DFT results

Q: What does DD-PBE0 on HSE06 geometries give for Sb on the Y site (Sb$_{Y}$) in cubic Y$_{2}$O$_{3}$ in Ia$\bar{3}$ (charge -3, spin 1/2, on the Y site with 6 O at a mean 2.28 Å, about C2 symmetry, nucleus: Sb with 2 O at 2.15 to 2.16 Å, part of the defect and with the most spin) (remark: this charge is never the stable one; the sign means little, as η is near 1)?
A: The quadrupole coupling eQVzz/h of ¹²¹Sb is 849 MHz.

Task: estimate the PBEsol on HSE06 geometries result for Au on Si's site next to Sb on Si's site in diamond cubic Si in Fd-3m (charge 0, spin 1, about C3v symmetry, nucleus: Sb with 3 Si at 2.52 to 2.53 Å and 1 Au at 2.62 Å, part of the defect, 2.62 Å from the atom with the most spin) (remark: the ground state is unsure).
Answer: quadrupole coupling eQVzz/h of ¹²¹Sb 255 MHz and net spin on the atom (in its Voronoi cell) 0.020 electrons